Q: What does DFT (PBE) give for hafnium mononitride (HfN) (space group F$\bar{4}$3m, cubic) (+2% equibiaxial strain in (110), other strain components zero)?
A: The density of electronic states g(E) within roughly 0.2 eV on either side of the Fermi level is 0.334 states/eV per atom and the ⟨v$_F$⟩ is 7.281 10⁵ m/s.

Q: What does DFT (PBEsol) give for a freestanding sheet of ScVTe$_{10}$ (biaxially strained in plane by +1.6%)?
A: The density of electronic states g(E) within roughly 0.2 eV on either side of the Fermi level is 0.384 states/eV per atom, the DOS spin polarization near E$_F$ is 35.85 % and the maximum local spin moment is 1.086 μB.

Q: What does DFT (PBE) give for NbWSSe3 (space group P3m1)?
A: The density of electronic states g(E) within roughly 0.2 eV on either side of the Fermi level is 0.483 states/eV per atom.

Task: estimate the RPBE result for CoCuSn$_2$ (space group Pnnm, orthorhombic).
Answer: density of electronic states g(E) within roughly 0.2 eV on either side of the Fermi level 0.627 states/eV per atom

Q: What does r2SCAN meta-GGA give for Ti$_3$VB$_4$ (space group Pm, monoclinic) ((001)-plane biaxial strain: +1%)?
A: The density of electronic states g(E) within roughly 0.2 eV on either side of the Fermi level is 0.469 states/eV per atom.

Task: estimate the DFT (PBE) result for Ba$_2$BiNbO$_6$ (space group P4/mmm, tetragonal).
Answer: density of electronic states g(E) within roughly 0.2 eV on either side of the Fermi level 0.105 states/eV per atom

Q: What does vdW-DF-C09 give for GaBNP (space group P3m1, trigonal) (under 6 GPa pressure)?
A: The density of electronic states g(E) within roughly 0.2 eV on either side of the Fermi level is 0.158 states/eV per atom and the ⟨v$_F$⟩ is 12.16 10⁵ m/s.

Q: What does DFT (PBE) give for TiCoPtAl (space group Pmmm) (-1.6% biaxial strain in the (001) plane)?
A: The density of electronic states g(E) within roughly 0.2 eV on either side of the Fermi level is 0.750 states/eV per atom, the ⟨v$_F$⟩ is 3.116 10⁵ m/s, the DOS spin polarization near E$_F$ is 22.95 %, the maximum local spin moment is 0.861 μB, the strain-induced change in total energy is 7.441 meV atom⁻¹ and the average in-plane stress (tensile positive) is -4.901 GPa.

Q: What does PW91 give for Ta$_2$TiC$_3$ (space group P$\bar{3}$m1, trigonal)?
A: The density of electronic states g(E) within roughly 0.2 eV on either side of the Fermi level is 0.314 states/eV per atom.

Q: What does r2SCAN meta-GGA give for C15 CaAl2 (space group Fd-3m) (at 1.5 GPa)?
A: The density of electronic states g(E) within roughly 0.2 eV on either side of the Fermi level is 0.421 states/eV per atom.

Task: estimate the DFT (PBEsol) result for NiAl (space group C2/m) (+1% biaxial strain in the (010) plane).
Answer: density of electronic states g(E) within roughly 0.2 eV on either side of the Fermi level 0.520 states/eV per atom, strain-induced change in total energy 1.875 meV atom⁻¹ and average in-plane stress (tensile positive) 2.538 GPa

Q: What does rev-vdW-DF2 give for CuFeI$_4$ (space group Cm, monoclinic) ((001)-plane biaxial strain: -3%)?
A: The density of electronic states g(E) within roughly 0.2 eV on either side of the Fermi level is 1.102 states/eV per atom, the DOS spin polarization near E$_F$ is -31.17 %, the maximum local spin moment is 3.327 μB, the strain-induced change in total energy is 10.18 meV atom⁻¹ and the average in-plane stress (tensile positive) is -1.785 GPa.

Task: estimate the optB86b-vdW result for Co4AgCu3 (space group I4/mmm) (+0.8% uniaxial strain along [001]).
Answer: density of electronic states g(E) within roughly 0.2 eV on either side of the Fermi level 1.055 states/eV per atom, DOS spin polarization near E$_F$ -71.72 % and maximum local spin moment 1.704 μB

Task: estimate the revPBE result for B2 MgY (space group Pm$\bar{3}$m, cubic).
Answer: density of electronic states g(E) within roughly 0.2 eV on either side of the Fermi level 1.275 states/eV per atom and ⟨v$_F$⟩ 3.094 10⁵ m/s

Q: What does r2SCAN meta-GGA give for ordered CoGe$_{0.4}$Si$_{0.6}$ (space group P4/mmm, tetragonal) (under 6 GPa pressure)?
A: The density of electronic states g(E) within roughly 0.2 eV on either side of the Fermi level is 0.308 states/eV per atom, the DOS spin polarization near E$_F$ is -15.68 % and the maximum local spin moment is 0.908 μB.

Task: estimate the MS2 result for GaHg (space group P2$_1$3, cubic) (ε_[001] = +2%, uniaxial).
Answer: density of electronic states g(E) within roughly 0.2 eV on either side of the Fermi level 0.416 states/eV per atom

Task: estimate the DFT (PBEsol) result for Hf3TiN4 (space group Pm-3m).
Answer: density of electronic states g(E) within roughly 0.2 eV on either side of the Fermi level 0.367 states/eV per atom

Task: estimate the DFT (PBE) result for A15 V$_3$Pb (ε_[111] = +0.8%, uniaxial).
Answer: density of electronic states g(E) within roughly 0.2 eV on either side of the Fermi level 1.350 states/eV per atom, strain-induced change in total energy -0.034 meV atom⁻¹ and uniaxial stress (+ tensile, − compressive) 0.048 GPa

Task: estimate the DFT (PBEsol) result for Ag$_5$NiSn$_2$ (space group Pmm2, orthorhombic) (+2% strain along [100], no Poisson relaxation).
Answer: density of electronic states g(E) within roughly 0.2 eV on either side of the Fermi level 0.353 states/eV per atom

Task: estimate the DFT-LDA result for Ti4VCrC4 (space group C2/m) (-2.4% biaxial strain in the (001) plane).
Answer: density of electronic states g(E) within roughly 0.2 eV on either side of the Fermi level 0.493 states/eV per atom, strain-induced change in total energy 19.16 meV atom⁻¹ and average in-plane stress (tensile positive) -12.68 GPa

Task: estimate the DFT (PBE) result for Ta$_3$W$_2$Ru$_5$ (space group P2/m, monoclinic) ((001)-plane biaxial strain: +2%).
Answer: density of electronic states g(E) within roughly 0.2 eV on either side of the Fermi level 0.600 states/eV per atom and average in-plane stress (tensile positive) 7.280 GPa

Q: What does DFT (PBE) give for LiAlPb$_2$O$_6$ (space group Pmm2, orthorhombic) (remark: doubtful)?
A: The density of electronic states g(E) within roughly 0.2 eV on either side of the Fermi level is 0.167 states/eV per atom.

Task: estimate the r2SCAN meta-GGA result for ZrWC (space group P3m1, trigonal) (-2.25% equibiaxial strain in (11$\bar{2}$0), other strain components zero).
Answer: density of electronic states g(E) within roughly 0.2 eV on either side of the Fermi level 0.366 states/eV per atom, ⟨v$_F$⟩ 2.383 10⁵ m/s, strain-induced change in total energy 27.43 meV atom⁻¹ and average in-plane stress (tensile positive) -14.05 GPa

Task: estimate the DFT (PBEsol) result for MnFe$_2$Co (space group Cmmm, orthorhombic) ((100)-plane biaxial strain: +1.5%).
Answer: density of electronic states g(E) within roughly 0.2 eV on either side of the Fermi level 1.187 states/eV per atom, ⟨v$_F$⟩ 2.512 10⁵ m/s, DOS spin polarization near E$_F$ 10.40 %, maximum local spin moment 2.397 μB, strain-induced change in total energy 4.023 meV atom⁻¹ and average in-plane stress (tensile positive) 4.175 GPa

Task: estimate the AM05 result for ZrTi4N5 (space group Immm).
Answer: density of electronic states g(E) within roughly 0.2 eV on either side of the Fermi level 0.390 states/eV per atom

Task: estimate the DFT (PBE) result for NbW$_2$MoC$_4$ (space group Cmm2, orthorhombic).
Answer: density of electronic states g(E) within roughly 0.2 eV on either side of the Fermi level 0.375 states/eV per atom

Q: What does DFT-LDA give for TaRuCoAl (space group P4mm, tetragonal) (under 2 GPa pressure)?
A: The density of electronic states g(E) within roughly 0.2 eV on either side of the Fermi level is 0.570 states/eV per atom and the ⟨v$_F$⟩ is 3.359 10⁵ m/s.

Task: estimate the WC result for Ba$_2$RuTaO$_6$ (space group P4/mmm, tetragonal).
Answer: density of electronic states g(E) within roughly 0.2 eV on either side of the Fermi level 0.301 states/eV per atom, DOS spin polarization near E$_F$ -32.87 % and maximum local spin moment 0.717 μB

Task: estimate the WC result for PdNi (space group R$\bar{3}$m, rhombohedral) ((0001)-plane biaxial strain: +1%).
Answer: density of electronic states g(E) within roughly 0.2 eV on either side of the Fermi level 1.578 states/eV per atom, ⟨v$_F$⟩ 2.884 10⁵ m/s, DOS spin polarization near E$_F$ -79.21 %, maximum local spin moment 0.820 μB, strain-induced change in total energy 3.161 meV atom⁻¹ and average in-plane stress (tensile positive) 4.185 GPa

Task: estimate the DFT (PBEsol) result for Mo$_3$Pt (space group Pm$\bar{3}$m, cubic).
Answer: density of electronic states g(E) within roughly 0.2 eV on either side of the Fermi level 0.832 states/eV per atom, VRH shear modulus G 132.9 GPa, polycrystalline Young's modulus (Hill) 345.8 GPa, elastic stiffness coefficient c$_{11}$ 393.2 GPa, elastic stiffness coefficient c$_{12}$ 238.3 GPa and elastic stiffness coefficient c$_{44}$ 190.7 GPa

Task: estimate the DFT (PBE) result for Fe3Co2Pt (space group P2/m) (+1.5% biaxial strain in the (001) plane, other dimensions held).
Answer: density of electronic states g(E) within roughly 0.2 eV on either side of the Fermi level 0.753 states/eV per atom, DOS spin polarization near E$_F$ -56.12 %, maximum local spin moment 2.793 μB, strain-induced change in total energy 7.093 meV atom⁻¹ and average in-plane stress (tensile positive) 6.239 GPa

Q: What does PBE+rVV10L give for Ru$_3$Co (space group Imm2, orthorhombic)?
A: The density of electronic states g(E) within roughly 0.2 eV on either side of the Fermi level is 1.065 states/eV per atom, the ⟨v$_F$⟩ is 3.875 10⁵ m/s, the DOS spin polarization near E$_F$ is 3.63 % and the maximum local spin moment is 0.656 μB.